interstitial H in amorphous In-Nb oxide (In:Nb = 5:1), mean over sites | hybrid DFT (HSE06) (remark: a learned potential made the glass; not checked against measurements; some of its traps are shallow in r2SCAN, and may ionise in a larger cell) | energy change from the hydride to a hydroxyl with two neighboring trapped electrons at charge -1: -0.63 eV
interstitial H in amorphous In2O3 (in cells of 150 atoms), mean over sites | DD-PBE0 (remark: a learned potential made the glass; not checked against measurements; some of its traps are shallow in r2SCAN, and may ionise in a larger cell) | energy change from the hydride to a hydroxyl with two neighboring trapped electrons at charge -1: -0.28 eV